DFT results

HSE06 gives Ti on Al's site next to Zr on Al's site in wurtzite AlN in P63mc (charge -1, spin 1/2, about Cs symmetry) (remark: the ground state is unsure) a spin population summed over all Al atoms of 0.21 electrons, a spin population summed over all N atoms of 0.26 electrons, a spin population summed over all Ti atoms of 0.10 electrons and a spin population summed over all Zr atoms of 0.43 electrons.